First-principles data

Calculations on RbRu$_2$O$_5$(OH) (space group No. 8) (j: 0.9, double counting: following, kelvin: 600) with PBEsol+DMFT at 600 K with J = 0.9 eV yield a proportion of states on the magnetic ions at the poorer edge of the DMFT band gap, defined as 0 if the gap is absent or set by a broad band of 53 %.
Calculations on LuNi$_4$C (space group No. 191) with PBEsol+DMFT at 600 K with a fixed double counting yield a proportion of states on the magnetic ions at the poorer edge of the DMFT band gap, defined as 0 if the gap is absent or set by a broad band of 0.0 %.
With PBEsol+DMFT at 600 K, we obtain for MnHf(BO$_3$)$_2$ (space group No. 148) (double counting: following, kelvin: 600) a proportion of states on the magnetic ions at the poorer edge of the DMFT band gap, defined as 0 if the gap is absent or set by a broad band of 0.0 % and a mean long-time local moment on manganese in dynamical mean-field theory of 4.9 μB.
Calculations on ZrV4As2 (space group P42/mnm) (double counting: fixed, kelvin: 600) with PBEsol+DMFT at 600 K with a fixed double counting yield a proportion of states on the magnetic ions at the poorer edge of the DMFT band gap, defined as 0 if the gap is absent or set by a broad band of 0.0 %.